DFT results

Task: estimate the r2SCAN result for a pair made of Ga-site Si and Ga-site Fe (Si_Ga–Fe_Ga) in wurtzite GaN [P6_3mc] (charge 0, C1 symmetry, local vibrational mode: the 8th highest of 8, in a phonon gap) (remark: its lab check passed, but had no case like this).
Answer: isotope shift of the harmonic wavenumber (³⁰Si in place of ²⁸Si at the defect's Si) -4.9 cm-1